According to r2SCAN+rVV10, monoclinic Ge5Te3 (C2/m) has an enthalpy of formation of -0.01 eV per atom.
According to r2SCAN, cubic BNiV (F-43m) has an average volume per atom of 10.4 Å^3/atom.
At the r2SCAN level, a hexagonal Mn3SiTiZr(21-30) slab (P6_3mc) shows a work function of 3.80 eV.
At the r2SCAN+rVV10 level, a monoclinic CsIn4Se6Tl3(001) slab (C2/m) shows an ionization potential (IP) of 3.85 eV.
According to r2SCAN+rVV10, rhombohedral AsInSn2 (R3m) has an enthalpy of formation of -0.12 eV per atom.
At the r2SCAN+U level, monoclinic Mg2Nb2O8V (C2/c) shows a modulus of rigidity of 67 GPa and an E of 176 GPa.
At the r2SCAN level, tetragonal AgRuV2 (P4/mmm) shows an enthalpy of formation of -0.15 eV per atom.
According to r2SCAN+U, monoclinic F6FeMn (P2_1/c) has a density of 3.67 g/cm³ and a ΔE vs. competing phases of 3 meV/atom.
At the r2SCAN level, tetragonal Al2O7Sr2Ti (P-42_1m) shows a magnetic moment per atom of 0.00 Bohr magnetons per atom.
At the r2SCAN level, orthorhombic HfZn3 (Imma) shows a density of 9.73 g/cm³, a ΔE vs. competing phases of 26 meV/atom, a cohesive energy of 2.91 eV per atom and a D(EF) of 0.53 per eV per atom.
At the r2SCAN+rVV10 level, rhombohedral Fe9Ge4Mn4Nb4Os3 (R3) shows an average volume per atom of 13.8 Å^3/atom.
According to r2SCAN+rVV10, BeNiHfS4 (P3m1) has an average volume per atom of 18.1 Å^3/atom.
At the r2SCAN with independent particles and HSE06's gap, where absorption reaches 1 per μm level, tetragonal HfO2 (gap: HSE06, wavelength: 589, thickness: 500) (remark: by direct transitions alone, 0.09 eV above the indirect gap) shows an absorption onset (α = 1 μm⁻¹) of 6.46 eV.
According to r2SCAN, tetragonal Mo2N3Y (P4/mmm) has a density of 7.30 g/cm³, a ΔE vs. competing phases of 56 meV/atom, a cohesive energy of 5.96 eV per atom and a D(EF) of 0.32 per eV per atom.
According to r2SCAN, rhombohedral Fe3RhSc2 (R-3m) has a magnetic moment per atom of 1.10 Bohr magnetons per atom.
At the r2SCAN level, Ti2MnIr (Fm-3m) shows a density of 10.22 g/cm³, a ΔE vs. competing phases of -97 meV/atom, a cohesive energy of 5.61 eV per atom and a D(EF) of 0.20 per eV per atom.